DFT results

| crystal | space group | system | functional | remark | result |
|---|---|---|---|---|---|
| ZnMe2 adsorbed on amorphous HfO2 with 6.7 OH per nm² | - | coverage 0.84 per nm², intact | r2SCAN+rVV10 | one small patch, and a learned potential made the glass | shortest Zn-Hf bond length between adsorbate and surface 3.20 Å; largest Zn-C bond length change, adsorbed minus free molecule 0.046 Å |
| tetragonal (P4mm) PbZr₀.₅Ti₀.₅O₃(001) sandwiched between IrO₂-terminated SrIrO₃(001) electrodes under short-circuit conditions | - | 17 cation planes thick, ending in PbO, ordered alloy, cubic perovskite SrIrO3 strained to fit the film, abrupt single-domain model, planes counted from the interface that the polarization points away from | r2SCAN+rVV10 | not checked against measurements | N(E_F) in cation plane 13 8.9e-05 per eV per cation; N(E_F) in cation plane 14 0.00042 per eV per cation; N(E_F) in cation plane 15 0.0038 per eV per cation; N(E_F) in cation plane 16 0.023 per eV per cation; N(E_F) in cation plane 17 0.12 per eV per cation |
| tetragonal perovskite TiPbO₃ | - | indium incorporated on the titanium sublattice (In_{Ti}) | HSE06 | this charge state isn't settled | d_min(In–O), q = +1 2.06 Å; displacement of In from the lattice site in charge state +1 0.10 Å; d_min(In–O), q = -1 2.04 Å; displacement of In from the lattice site in charge state -1 0.08 Å |
| bare Cu(111) slab | - | trimethylamine adsorbed, 0.88 nm² cell | transition-state theory on rev-vdW-DF2//r2SCAN+rVV10 | this method missed its lab check on desorption | molecular desorption activation energy from the local Arrhenius slope at 250 °C 0.69 eV; log10 of the rate constant for non-dissociative desorption in s⁻¹ at 150 °C 8.3; log10 of the rate constant for non-dissociative desorption in s⁻¹ at 250 °C 9.9; log10 of the rate constant for non-dissociative desorption in s⁻¹ at 350 °C 11.0; log10 of the rate constant for non-dissociative desorption in s⁻¹ at 450 °C 11.7 |
| otherwise Cl-covered Si(001)-2×1 | - | band of the Si-H stretch of SiH bonded to three Si (one mode per cell) at the reacting site after the step H2Se(g) → SeH* + H* (at the two atoms of one dimer (bare Si and bare Si)), 2.4 nm² cell | PBEsol | the product may have lower forms | harmonic vibrational wavenumber ν̃ 2123 cm^-1 |
| scandium germanide (ScGe₂) | Cmcm, orthorhombic | r2SCAN structure, axes c < a < b | r2SCAN + SOC | - | a-axis ρ₀λ figure of merit in the constant-mean-free-path approximation 13.0 ×10⁻¹⁶ Ω m²; ρλ along the b axis at constant λ 19.5 ×10⁻¹⁶ Ω m²; ρ₀λ product along c (constant mean free path approximation) 9.60 ×10⁻¹⁶ Ω m²; ρ×λ figure of merit (constant mean free path, from the isotropic average of the conductivity tensor) 12.9 ×10⁻¹⁶ Ω m² |
| bare Mo(110) slab | - | reaction Mo(C6H6)2 → C12H11Mo* + H* (by C-H scission) at a full inhibitor layer of aniline (bound by aniline → C6H6N* + ½ H2; 2.6 per nm²), less one molecule per cell,, 1.54 nm² cell | optB88-vdW//r2SCAN+rVV10 | not checked against measurements | reaction barrier from the adsorbed state 0.27 eV |
| polar orthorhombic (Pca21) Hf₀.₅Zr₀.₅O₂ with La on 6.25% of the cation sites and compensating vacancies on 1.56% of the O sites | - | clamped to the polar phase's (001) plane at -2% biaxial strain, in its own lowest orientation, one quasi-random Hf15Zr15La2O63 cell | LDA | not checked against measurements | theoretical electronic band gap (counting any defect levels) 3.5 eV |
| 4H-SiC(0001), with one H on each top Si atom, after adsorbing 6.1 O per nm² | - | removal of one surface atom as SiO(g), 0.98 nm² cell | r2SCAN+rVV10 | not checked against measurements; a rebuilt layer, which a real surface needn't reach; an upper bound; on the hexagonally stacked one of this polytype's two terraces; this coverage is unstable against its neighbours, or a lower structure was missed | E_removal (easiest site found, any ligands from the surface) 9.71 eV |
| hydroxyl-covered wurtzite-type ZnO(0001) with 5.6 bridged OH groups per nm² | - | band of the rock of CH3 bonded to Si (mixed with the antisymmetric Si-C stretch of CH3 bonded to Si; the 2nd highest in wavenumber of 3 such; 2 modes per cell) at the reacting site after the step O-H* + SiMe3(NMe2) → O-SiMe3* + HNMe2, 1.1 nm² cell | r2SCAN+rVV10 | not checked against measurements; the slab has an unscreened polarization field; the product may have lower forms | IR intensity per cell from the dynamic dipole normal to the surface 2.8 km/mol |
| molybdenum nitride (Mo₂N) | I4₁/amd, tetragonal | manganese diffusing by the vacancy mechanism, on Mo's site, paired with a vacancy of Mo | PBEsol on r2SCAN geometries | not checked against measurements; the host's order may not be its lowest; the perfect host can distort, which makes this less sure; a lower path may be missing; activation energies built on it missed their lab check | E_m along [100] 2.41 eV; upper bound on the 3D migration barrier 2.66 eV; energy of the highest solute–vacancy exchange transition state above the lowest-energy solute–vacancy pair 0.82 eV |
| Ag_Si in NiSi₂(111) (Si termination, depth 3.0 Å) | - | - | r2SCAN+rVV10 on rescaled rev-vdW-DF2 geometries | the same calculation in rev-vdW-DF2 missed its lab check on pure metals | Ag_Si defect formation energy with chemical potentials from solid Ag and solid Si 0.74 eV; segregation energy relative to the equivalent site 4.6 Å below the surface (negative if this site is favored) 0.04 eV |